First-principles data

| crystal | space group | system | method | remark | E_sol (no ZPE) [eV] | ZPE-corrected solution energy [eV] |
|---|---|---|---|---|---|---|
| iridium (Ir) | No. 225 | bound vacancy–chlorine pair, Cl coordination: 9 Ir, incl. E_f(vacancy), Cl source: Cl2 gas | r2SCAN meta-GGA | not checked against measurements | 4.39 | 4.42 |